First-principles data

Task: estimate the r2SCAN+rVV10//rev-vdW-DF2 result for C2H2* on Al/Ni-terminated NiAl(110) precovered with 12.8 Al*/nm² (0.94 nm² cell) (remark: the same calculation in rev-vdW-DF2 missed its lab check on clean surfaces).
Answer: adsorption energy (negative values indicate binding) -2.20 eV and shift in adsorption energy vs. the clean surface (positive if weaker) 0.25 eV

Q: What does RPBE//r2SCAN+rVV10 give for the reaction H2 → H* + H* (dissociative adsorption) on clean copper (111) surface (0.88 nm² cell) (remark: not checked against measurements)?
A: The adsorption energy prior to reaction, negative for binding is 0.03 eV, the energy of the product relative to the separated reactants is 0.20 eV and the reaction energy at the most stable site found, from separated reactants to product is -0.17 eV.

Task: estimate the LC-ωPBE-D3(BJ)/SMD//B3LYP-D4 result for the aqueous cleavage of the Si-O bond of Si(C2H5)(OH)2-OSiH3 (a cluster model of a low-k film or a silane's monolayer) by OH⁻ (3 further explicit waters, etchant at 1 mol/L, associative path) (remark: this method missed its lab check; the change with temperature is unreliable).
Answer: log₁₀(k_TST/s⁻¹) per bond (80 °C, [etchant] = 1 M) 1.8

Q: What does r2SCAN ΔSCF on r2SCAN+rVV10 geometries give for an F atom (bonded to Al and Ru of the surface; one of 2 alike) of reacted SF6 (split into F3S (on Ru), 2 × F (on Al and Ru) and F (on Al)) on clean RuAl(110) surface (coverage 1.00 per nm²) (remark: its lab check passed, but had no case like this; other products may be lower)?
A: The BE(F 1s) relative to the Fermi edge with single-line experimental calibration is 683.95 eV.

Q: What does rev-vdW-DF2 give for the reaction Ni(EtCp)2(g) + 4 SiH3Cl(g) → NiSi2(s) + 2 cyclo[C(CCH2)CHCHCHCH](g) + 2 SiCl2(g) + 9 H2(g) (remark: this method missed its lab check, putting depositions too far uphill)?
A: The electronic contribution to the reaction energy is 6.43 eV, the ΔrG at 200 °C, pi = 1 bar for every gas is 0.56 eV, the ΔrG at 300 °C, pi = 1 bar for every gas is -0.44 eV and the ΔrG at 400 °C, pi = 1 bar for every gas is -1.46 eV.

Q: What does binary-encounter-Bethe (BEB) theory on Hartree-Fock orbitals with an ωB97M-V threshold give for gaseous SbBr (name: antimony monobromide) (remark: not checked against measurements)?
A: The total electron-impact ionization cross section Q_ion(70 eV) is 9.01 Å², the total electron-impact ionization cross section Q_ion(100 eV) is 8.16 Å², the total electron-impact ionization cross section Q_ion(200 eV) is 5.85 Å², the total electron-impact ionization cross section Q_ion(500 eV) is 3.18 Å² and the total electron-impact ionization cross section Q_ion(1000 eV) is 1.86 Å².

Q: What does optB88-vdW//rev-vdW-DF2 give for the reaction Al(acac)(CH3)* → Al(acac)* + CH3* on Al-terminated θ-CuAl2(001) (acac: acetylacetonate) (remark: this method puts whole depositions too far uphill; the surface itself rearranges)?
A: The ΔEr (each adsorbed species calculated separately) is 0.73 eV.

Task: estimate the DD-RSH-CAM result for a chromium-for-tungsten substitution in 2H-WSe2 (P63/mmc) (remark: a charge may not be stable; this method missed its lab check).
Answer: lowest stable net charge -2 e

Task: estimate the B3LYP-D4/C-PCM result for the fourth transition state in the aqueous cleavage of the Si-O bond of Si(OSiH3)2(NH2)-OSiH3 (a cluster model of silicon oxynitride) by H3PO4 (3 further explicit waters, etchant at 1 mol/L, associative path; at this point: Si-O breaks).
Answer: interatomic distance r(Si-O) for the bond to the departing group 2.958 angstrom and imaginary frequency magnitude 50 cm-1

Task: estimate the r2SCAN+rVV10 result for one Br atom on free-standing monolayer h-BN with a four-atom hole (one N and its three neighbours) whose 6 rim atoms are replaced by O (at the transition state for passing through).
Answer: distortion energy of the sheet 0.58 eV and total magnetization 1 Bohr magnetons

Q: What does LAK on r2SCAN geometries give for an O atom (bonded to 4 In; 3.05 Å from the defect) (the higher in coupling of 2 such) at an O vacancy holding two H (charge +2; as one H on metal and a hydroxyl; the missing O was bonded to 3 In; nearest metals In at 1.8 Å, In at 2.2 Å, In at 2.3 Å, In at 3.7 Å and In at 3.7 Å) in amorphous In-Ga oxide (In:Ga = 3:1) (remark: such values missed their lab check; a learned potential made the glass)?
A: The ¹⁷O quadrupolar coupling constant C_Q is 2.44 MHz.

Q: What does r2SCAN meta-GGA give for an In atom (bonded to 6 O at 2.08 to 2.26 Å) in amorphous In-Ga-Zn oxide (In:Ga:Zn = 2:2:1) (defect-free, quenched sample 2) (remark: such values missed their lab check, which had only other elements; a learned potential made the glass)?
A: The ¹¹⁵In C_Q is -243 MHz and the electric field gradient asymmetry parameter is 0.84.